PtMg2BaSi (I4mm, #107); r2SCAN meta-GGA; elastic shear modulus 27.4 GPa; E 71.2 GPa; Poisson's ratio ν 0.30; density ρ 5.79 g/cc; bulk modulus −V(∂P/∂V) 59.2 GPa; universal anisotropy index A^U 0.29
VNbO4 (P2_1/c, #14); r2SCAN+U shifted to the HSE06 gap; calculated blueshift of the absorption onset from the bandgap 0.18 eV; photon energy hν at the 10 per micron onset of direct absorption 2.65 eV; α at 589 nm (direct transitions only) 0.00 per μm; theoretical maximum power conversion efficiency of a 0.5 μm thick solar cell from direct absorption 17.6 %
GdAlO3 (R-3c); r2SCAN meta-GGA; highest spin moment in any atom-centred sphere 6.87 Bohr magnetons; vs measured: GdAlO3 (Pnma): ordered moment 6.1 μB (for Gd, below 0.83 of the Néel temperature, neutron diffraction)
Co2MnMg3 (Fd-3m, #227); r2SCAN meta-GGA; highest spin moment in any atom-centred sphere 3.22 Bohr magnetons; avg. spin splitting (VBM − 1 eV to VBM) 0.041 eV; average spin splitting within 1 eV above the conduction band minimum 0.075 eV; maximal spin polarization P of the charge current 43 %; total energy of the lowest non-AM ordering minus that of the lowest AM ordering 3.9 meV per magnetic atom